Computed values

* Hg4 S1 Se1 Te2 (Pm): PBE (remark: doubtful: it includes the strain energy of another functional's geometry) energy relative to the composition-weighted average of Hg₂SeTe and Hg₂STe in their P3m1 forms -0.365 meV atom⁻¹